DFT results

r²SCAN+SOC run on BaSi2 (space group P6/mmm), K substituting for Ba, 1 in 12 finished: D(E) averaged from about 0.4 eV below to about 0.4 eV above EF = 0.521 states/eV per atom
GGA-PBEsol run on Al4 Ir1 Pd3 (space group No. 146), In_Al defect (next to 6 Al, 2 Ir and 5 Pd), 1 in every 16 substituted finished: energy of substitution = 1.33 eV
BLYP run on Co1 Ni3 Pt3, (010)-oriented film, thickness t ≈ 7 Å (ordered-cell indices), Au substitution at the outermost Pt sites finished: vacuum work function = 4.56 eV
HSE06 hybrid DFT run on Li2CdSiS4 (space group I-4), (100) surface, 8.4 Å film finished: ⟨dNN⟩ = 2.225 Å, slab thickness between the outermost nuclei = 8.293 Å, minimum atomic pair distance r_min = 2.092 Å